{"compound": "Co7Fe2Sc3", "space_group": "R-3m, no. 166", "method": "r2SCAN", "orbital-resolved DOS at EF for Sc 3d (eV⁻¹ per Sc atom)": 0.41, "orbital-resolved DOS at EF for Fe 3d (eV⁻¹ per Fe atom)": 0.37, "orbital-resolved DOS at EF for Co 3d (eV⁻¹ per Co atom)": 0.59}
{"compound": "Sr3Pd2As4", "space_group": "C2/m", "method": "r2SCAN", "ρλ product along the least favorable axis [×10⁻¹⁶ Ω m²]": 66.5}